Simulation summary

r²SCAN run on low-density amorphous InGaZnO4 (5.53 g/cm³), In atom (bonded to 6 O; 3.96 Å from the defect) at an O vacancy (charge 0; the missing O was bonded to 2 In and 1 Ga; nearest metals Ga at 1.8 Å, In at 1.8 Å, In at 2.7 Å, Ga at 2.9 Å and Zn at 3.3 Å) (remark: not checked against measurements; a learned potential made the glass; with the core hole its sign may differ) finished: ΔEB(In 1s, initial state) with respect to the pristine-film In average = -0.33 eV, initial-state In 1s core-level binding energy shift relative to the same atom in the defect-free structure = 0.06 eV